Calculations on PtAl$_{4}$B [No. 141] with DFT (r2SCAN) yield a mean imaginary dielectric constant ε₂ due to interband transitions at wavelengths of 800 to 2500 nm of 12. Calculations on Cu$_{3}$Ag [No. 166] with DFT (r2SCAN) yield a mean imaginary dielectric constant ε₂ due to interband transitions at wavelengths of 800 to 2500 nm of 2.9. With DFT (r2SCAN), we obtain for monoclinic Ca2GeRhSn [C2/m] a mean imaginary dielectric constant ε₂ due to interband transitions at wavelengths of 800 to 2500 nm of 24. With DFT (r2SCAN), we obtain for CaLa$_{2}$Ru$_{6}$P$_{6}$ [No. 71] a mean imaginary dielectric constant ε₂ due to interband transitions at wavelengths of 800 to 2500 nm of 18. Calculations on ScRhSb [No. 62] with DFT (r2SCAN) yield a mean imaginary dielectric constant ε₂ due to interband transitions at wavelengths of 800 to 2500 nm of 21. Calculations on URu6P4 [P-6m2] with DFT (r2SCAN) yield a mean imaginary dielectric constant ε₂ due to interband transitions at wavelengths of 800 to 2500 nm of 34. Calculations on Tm$_{2}$AlSi$_{2}$ [No. 71] with DFT (r2SCAN) yield a mean imaginary dielectric constant ε₂ due to interband transitions at wavelengths of 800 to 2500 nm of 18. Calculations on SrAg2SnGe [I4mm] with DFT (r2SCAN) yield a mean imaginary dielectric constant ε₂ due to interband transitions at wavelengths of 800 to 2500 nm of 14. With r2SCAN+rVV10, we obtain for KPd$_{2}$Bi$_{2}$ [No. 12] a mean imaginary dielectric constant ε₂ due to interband transitions at wavelengths of 800 to 2500 nm of 19. Calculations on Mg$_{5}$InBi$_{4}$ [No. 12] with r2SCAN+rVV10 yield a mean imaginary dielectric constant ε₂ due to interband transitions at wavelengths of 800 to 2500 nm of 7.8. With DFT (r2SCAN), we obtain for ScTi$_{3}$Ni$_{4}$ [No. 166] a mean imaginary dielectric constant ε₂ due to interband transitions at wavelengths of 800 to 2500 nm of 43. Calculations on V$_{8}$Ru [No. 139] with DFT (r2SCAN) yield a mean imaginary dielectric constant ε₂ due to interband transitions at wavelengths of 800 to 2500 nm of 29. Calculations on LaPd$_{8}$Ga$_{4}$ [No. 139] with DFT (r2SCAN) yield a mean imaginary dielectric constant ε₂ due to interband transitions at wavelengths of 800 to 2500 nm of 40. Calculations on HfMn$_{2}$B$_{2}$ [No. 139] with DFT (r2SCAN) yield a mean imaginary dielectric constant ε₂ due to interband transitions at wavelengths of 800 to 2500 nm of 29. Calculations on CaY$_{2}$In$_{9}$ [No. 123] with DFT (r2SCAN) yield a mean imaginary dielectric constant ε₂ due to interband transitions at wavelengths of 800 to 2500 nm of 44. With DFT (r2SCAN), we obtain for CaFeRuB$_{2}$ [No. 119] a mean imaginary dielectric constant ε₂ due to interband transitions at wavelengths of 800 to 2500 nm of 24. Calculations on Ta3C [R-3m] with DFT (r2SCAN) yield a mean imaginary dielectric constant ε₂ due to interband transitions at wavelengths of 800 to 2500 nm of 44. With DFT (r2SCAN), we obtain for La$_{2}$Pt$_{4}$Ge$_{3}$P [No. 115] a mean imaginary dielectric constant ε₂ due to interband transitions at wavelengths of 800 to 2500 nm of 27. With DFT (r2SCAN), we obtain for LaCu$_{4}$In$_{8}$ [No. 139] a mean imaginary dielectric constant ε₂ due to interband transitions at wavelengths of 800 to 2500 nm of 67. Calculations on Au$_{7}$Zn$_{3}$Ga [No. 12] with DFT (r2SCAN) yield a mean imaginary dielectric constant ε₂ due to interband transitions at wavelengths of 800 to 2500 nm of 52. Calculations on Y2CoNiAl4 [Amm2] with DFT (r2SCAN) yield a mean imaginary dielectric constant ε₂ due to interband transitions at wavelengths of 800 to 2500 nm of 27. Calculations on HfZnAl [P63/mmc] with DFT (r2SCAN) yield a mean imaginary dielectric constant ε₂ due to interband transitions at wavelengths of 800 to 2500 nm of 19. With DFT (r2SCAN), we obtain for MgHfNiPt [No. 216] a mean imaginary dielectric constant ε₂ due to interband transitions at wavelengths of 800 to 2500 nm of 50. With DFT (r2SCAN), we obtain for Rh$_{2}$ZrAl [No. 123] a mean imaginary dielectric constant ε₂ due to interband transitions at wavelengths of 800 to 2500 nm of 24.